Computed values

Compound, Space group, System, Functional, Remark, Result
ruthenium silicide Ru5Si3, Pbam, "r²SCAN meta-GGA geometry, axes labelled b, a, c from longest to shortest", r²SCAN+SOC + Boltzmann transport with a constant relaxation time, the same calculation in r2SCAN missed its lab check on Hall coefficients for a constant mean free path; the mean Hall coefficient's sign depends on the scattering that is assumed; so anisotropic that a polycrystal's value can lie far from the mean, weak-field ordinary Hall coefficient at 295 K with the magnetic field along the a axis -0.945 ×10⁻¹⁰ m³/C; low-field ordinary Hall constant at 295 K for a field applied along the b direction (positive if hole-like) 0.970 ×10⁻¹⁰ m³/C; low-field ordinary Hall coefficient R_H at 295 K for B ∥ c -0.297 ×10⁻¹⁰ m³/C; direction-averaged initial slope dρ_H/dB of the ordinary Hall resistivity at 295 K (negative if electron-like) -0.091 ×10⁻¹⁰ m³/C
bare Cu(111), -, "reaction [C8H17S]* + Hf(NMe2)4 → NMe2* + [C8H17S]Hf(NMe2)3 (Hf(NMe2)4 = tetrakis(dimethylamido)hafnium) at a full inhibitor layer of 1-octanethiol (bound by OctSH → C8H17S* + ½ H2; 6.1 per nm²), less one molecule per cell,, 1.48 nm² cell, gas at 10 Pa", transition-state theory on rev-vdW-DF2//r²SCAN+rVV10, "not checked against measurements; from a constrained structure, not a true saddle; with estimated vibrations", "lg(k/s⁻¹) for the reaction starting from the adsorbed state, 250 °C -49.6"